| compound | space group | case | theory | remark | result | experiment |
|---|---|---|---|---|---|---|
| VFeCoGe | F-43m | on the lattice of VFeCoSi | PBEsol | - | min. optical phonon freq. at Γ (imag. as negative) 230.6 cm^-1 | - |
| ordered Mg₀.₅Hg₀.₅Te | P3m1, No. 156 | 2 GPa | PBEsol | - | min. optical phonon freq. at Γ (imag. as negative) 19.17 cm^-1; isotropic average of the lattice thermal conductivity tensor at 300 K 1.085 W m-1 K-1; lattice thermal conductivity κ⊥ (normal to c) at 300 K 1.212 W m-1 K-1; κL,c(300 K) 0.831 W m-1 K-1; average lattice thermal conductivity of the isotopically pure crystal at 300 K 1.088 W m-1 K-1 | - |
| tantalum(V) nitride | Cmcm, No. 63 | under biaxial strain of +2.25% in the (010) plane | PBEsol | - | min. optical phonon freq. at Γ (imag. as negative) 78.86 cm^-1; isotropic average of the lattice thermal conductivity tensor at 300 K 8.720 W m-1 K-1; average lattice thermal conductivity of the isotopically pure crystal at 300 K 8.721 W m-1 K-1 | - |
| Li₄Rb₂KCsTe₄ | I4mm, No. 107 | under biaxial strain of -1.5% in the (001) plane | PBEsol | - | min. optical phonon freq. at Γ (imag. as negative) 53.52 cm^-1; ε∞ (isotropic average) 4.699; mean long-wavelength refractive index 2.168; ne − no -0.083 | - |
| magnesium metagermanate | P2₁/m, No. 11 | under biaxial strain of +3.6% in the (001) plane | rVV10 | - | min. optical phonon freq. at Γ (imag. as negative) 83.70 cm^-1 | - |
| PtBaRb₂O₄ | I4̄m2, No. 119 | constrained to the K₂BaPtO₄ lattice | MACE-MPA-0 (machine-learned potential) | - | min. optical phonon freq. at Γ (imag. as negative) 39.04 cm^-1 | - |
| NbTaCa₄N₆ | C2, No. 5 | - | HISS | - | min. optical phonon freq. at Γ (imag. as negative) 87.83 cm^-1 | - |
| Co₄AgTi | F4̄3m, No. 216 | - | r²SCAN | doubtful | min. optical phonon freq. at Γ (imag. as negative) 134.3 cm^-1 | - |
| Sc2ZnSnO6 | R3 | -1% uniaxial strain along [0001] | r²SCAN | - | min. optical phonon freq. at Γ (imag. as negative) 118.5 cm^-1; ε∞ (isotropic average) 4.295; mean long-wavelength refractive index 2.072; ne − no -0.063 | - |
| Ca2ZnO2Br2 | C2/m | - | PBEsol | - | min. optical phonon freq. at Γ (imag. as negative) 61.96 cm^-1; ε∞ (isotropic average) 4.098; mean long-wavelength refractive index 2.024 | - |
| Li6PO5I | F-43m | - | SevenNet-0+D3(BJ) (machine-learned potential) | - | min. optical phonon freq. at Γ (imag. as negative) 129.8 cm^-1 | - |
| aluminum phosphide | P4₂/mnm, No. 136 | under biaxial strain of -3% in the (100) plane | SG4 | - | min. optical phonon freq. at Γ (imag. as negative) 57.72 cm^-1; ε∞ (isotropic average) 8.535; mean long-wavelength refractive index 2.921 | unstrained AlP (F-43m): electronic permittivity 7.54, refractive index 3.027 (at 506 nm, at the band gap energy) |
| Ta2Co | I4/mcm | -1% biaxial strain in the (110) plane | HSE06 | - | min. optical phonon freq. at Γ (imag. as negative) 65.98 cm^-1 | - |
| NbSi2 | Cmcm | - | PET-OMat-S (machine-learned potential) | - | min. optical phonon freq. at Γ (imag. as negative) 95.81 cm^-1 | - |
| YRbS₂ | P6₃/mmc, No. 194 | - | r²SCAN | - | min. optical phonon freq. at Γ (imag. as negative) 47.76 cm^-1; isotropic average of the lattice thermal conductivity tensor at 300 K 4.268 W m-1 K-1; lattice thermal conductivity κ⊥ (normal to c) at 300 K 5.037 W m-1 K-1; κL,c(300 K) 2.731 W m-1 K-1; average lattice thermal conductivity of the isotopically pure crystal at 300 K 4.310 W m-1 K-1 | - |
| In₅N₂P₂As | R3m, No. 160 | - | PET-MAD-S 1.6 (machine-learned potential) | - | min. optical phonon freq. at Γ (imag. as negative) 34.12 cm^-1 | - |
| RbBrF2 | R-3m | - | r2SCAN+D3(BJ) | - | min. optical phonon freq. at Γ (imag. as negative) 67.43 cm^-1; ε∞ (isotropic average) 2.133; mean long-wavelength refractive index 1.460; ne − no 0.204 | - |
| Fe₂Pt₅Ni | I4/mmm, No. 139 | under biaxial strain of -1.2% in the (001) plane | PBEsol | - | min. optical phonon freq. at Γ (imag. as negative) 64.81 cm^-1 | - |
| nickel phosphorus triselenide | C2/m, No. 12 | - | rVV10 | not the ground state | min. optical phonon freq. at Γ (imag. as negative) 68.92 cm^-1 | - |
| Cd₄SSeTe₂ | R3m, No. 160 | under biaxial strain of -0.5% in the (0001) plane | r²SCAN | - | min. optical phonon freq. at Γ (imag. as negative) 23.52 cm^-1 | - |
| Pd₂CaAsP₃ | Imm2, No. 44 | +2.4% (001) biaxial strain, out-of-plane dimension fixed | r²SCAN | - | min. optical phonon freq. at Γ (imag. as negative) 29.15 cm^-1 | - |
| ordered AlAs₀.₇₅Sb₀.₂₅ | P3m1, No. 156 | constrained to the Ga₄As₃Sb lattice | r²SCAN | - | min. optical phonon freq. at Γ (imag. as negative) 50.04 cm^-1 | - |
| sodium diselenide | Cmce, No. 64 | - | r²SCAN | doubtful: it relaxed to a cell whose proportions differ from the given one's by over 8% | min. optical phonon freq. at Γ (imag. as negative) 42.93 cm^-1; ε∞ (isotropic average) 4.896; mean long-wavelength refractive index 2.213 | - |
| ordered Ba₀.₅Sr₀.₅F | R3̄m, No. 166 | under biaxial strain of +1.5% in the (0001) plane | r²SCAN | - | min. optical phonon freq. at Γ (imag. as negative) 74.55 cm^-1 | - |